We ran PBEsol on a nanosheet of Sn3SSe5 (remark: doubtful) and found that its me* is 0.32 m_e.